Computed values

RPBE + transition-state theory with r2SCAN vibrations gives atomic Rh adsorbed on the Si-terminated (001) facet of RhSi (structure type MnP) (ideal surface with the energetically preferred termination) (remark: the same calculation in r2SCAN missed its lab check on pure metals' adatoms; its lowest form is Si vacancy plus Si adatom plus Rh adatom; may depend on the cell's size; may not be converged with the cell's size; this ideal face wouldn't be stable in equilibrium) a log₁₀(D<sub>∥</sub> / cm² s⁻¹) of the defect at 300 °C, parallel to [010] of -7.9, a log10 of the surface mass-transport diffusivity δD (cm³/s) at 100 °C along [010], stoichiometric crystal of -22.2, a log10 of the surface mass-transport diffusivity δD (cm³/s) at 300 °C along [010], stoichiometric crystal of -18.6 and a log10 of the surface mass-transport diffusivity δD (cm³/s) at 400 °C along [010], stoichiometric crystal of -17.6.

PBEsol predicts that the band of the symmetric Si-H stretch of SiH3 bonded to Ge (one mode per cell) at the reacting site after the step SiH3Cl(g) → SiH3* + Cl* (at the two atoms of one dimer (bare Ge and bare Ge)) on otherwise hydrogen-saturated 2×1 silicon (001) surface (lateral cell size 2.4 nm²) (remark: the product may have lower forms) has an average length of the bonds undergoing the stretching vibration of 1.498 angstrom.

transition-state theory on HSE06-D3(BJ)//r2SCAN+rVV10 gives the reaction [C4H9O3P]H* + Hf(NMe2)4 → [C4H9O3P]Hf(NMe2)3* + HNMe2 (Hf(NMe2)4 = tetrakis(dimethylamido)hafnium) at a full inhibitor layer of butylphosphonic acid (bound by BuPO3H2 + OH* → PC4H10O3* + H2O; 5.4 per nm²), less one molecule per cell, on a-Al<sub>2</sub>O<sub>3</sub> with a surface OH coverage of 7.2 per nm² (10 Pa gas pressure, 1.11 nm² cell) (remark: not checked against measurements; an upper limit; one patch of a glass that a learned potential made; the reference layer relaxed to a lower form; the slab has a lower form; with estimated vibrations) a log10 of the fraction of impinging molecules that react at 250 °C of 0.0.

RPBE//rev-vdW-DF2 predicts that Ti<sub>3</sub>P (P4<sub>2</sub>/n, #86) (remark: not checked against measurements) has a ΔG<sub>f</sub>(200 °C) in the harmonic approximation, relative to solid Ti and black P of -0.826 eV/atom, a ΔG<sub>f</sub>(300 °C) in the harmonic approximation, relative to solid Ti and black P of -0.821 eV/atom and a ΔG<sub>f</sub>(400 °C) in the harmonic approximation, relative to solid Ti and black P of -0.816 eV/atom.

PW6B95-D3(BJ)//ωB97X-D3(BJ) gives the product complex for the gas-phase ligand-exchange reaction RuCl4 + AlH3 → RuHCl3 + AlH2Cl (spin-zero state) (remark: not checked against measurements; a ground state's spin is unsure) an enthalpy change from the free reactants at 298 K of -304.0 kJ/mol.

PBEsol + Boltzmann transport with electron-phonon scattering gives Heusler LuPd<sub>2</sub>In (remark: the same calculation in r2SCAN missed its lab check) a resistivity due to electron-phonon scattering at 295 K of 15.8 uOhm cm and a λ<sub>mfp</sub> at 295 K, from ρλ/ρ<sub>e</sub>-ph of 6.32 nm.

r²SCAN predicts that O<sub>i</sub> in wurtzite aluminium nitride (P6<sub>3</sub>mc, #186) (charge 0, Cs symmetry, local vibrational mode: the only one) has a mode kinetic energy fraction on the defect O of 0.60, a fraction of the mode's kinetic energy on one N atom 1.47 Å from the defect O atom of 0.32, a fraction of the mode's kinetic energy on one Al atom 1.74 Å from the defect O atom of 0.04 and an angle between the c axis and the displacement of the defect O atom of 7 °.

ωB97M(2)//PBE0-D3(BJ) gives the gas-phase reaction HfCp2(OtBu)2 → HfCp2(OH)(OtBu) + Me2C=CH2 (remark: not checked against measurements) a ΔH<sub>rxn</sub> at 298 K of 73.8 kJ/mol.

HSE06 predicts that the F<sub>O</sub>–C<sub>O</sub> center in bixbyite indium sesquioxide (lowest formation energy configuration for each q) (remark: the pair may not be bound; its two charges lie on unlike sites or axes; not checked against measurements) has an E(3+/+) - E<sub>VBM</sub> of 2.39 eV, a d(E<sub>T</sub> − E<sub>V</sub>)/dp, +3/+1 level of -27 meV/GPa and a d[E<sub>C</sub> − ε(+3/+1)]/dP of 64 meV/GPa.

r2SCAN on HSE06 geometries gives V<sub>Ga</sub> in monoclinic gallia (charge +2, spin 3/2, on the Ga site with 4 O at a mean 1.84 Å, about C1 symmetry, nucleus: Ga with 6 O at 1.90 to 2.11 Å, 1.98 Å from the atom with the most spin) (remark: a lower, rearranged state exists; the state is in doubt; the ground state is unsure) a ⁶⁹Ga quadrupole coupling constant of 16.7 MHz and a Voronoi spin population of the atom of -0.008 electrons.

PBE0-D3(BJ)/SMD//B3LYP-D4 predicts that the aqueous cleavage of the Si-O bond of Si(OH)2-O in the ring Si(OH)2O(SiH2O)3 (a cluster model of SiO2) by water (associative route in pure H₂O, 3 explicit waters in addition to the reactants) (remark: this method missed its lab check; in ωB97M-V/SMD it lies below a neighboring minimum, so is no barrier from that side) has a ΔG(TS2, 2 H transfers) vs. separated reactants at 25 °C of 75.0 kJ/mol and a relative Gibbs energy of TS3 (Si-O scission and H transfer, 25 °C, separated reactants = 0) of 84.3 kJ/mol.

HSE06 gives a +2 charged peroxide defect (self-trapped holes) in amorphous InGaZnO<sub>4</sub> (on atoms within a few Å of an O site at the VBM, initially bonded to Ga (1.79 Å), Zn (1.90 Å) and Zn (2.05 Å)) (remark: a learned potential made the glass; not checked against measurements, and a related check on crystals missed; one site in one model) an E<sub>CBM</sub> - E(2+/0) of 1.60 eV and an E(2+/0) - E<sub>VBM</sub> of 0.78 eV.